## an In vacancy near the interface of Al2O3 on In0.5Ga0.5As(110), 2.6 Å into the In0.5Ga0.5As from interface 2, the lower (110) face of In0.5Ga0.5As against Al2O3, at a site bonded to 4 As
DFT (r2SCAN) results
remark: one site in one model; one charge is only metastable; includes a wider rearrangement of the stack; the defect moves or rebonds away from this site; not converged with the cell's size; an unsure charge correction; the same calculation in HSE06 missed its lab check
(0/-1) charge transition level above the VBM of In0.5Ga0.5As: -1.38 eV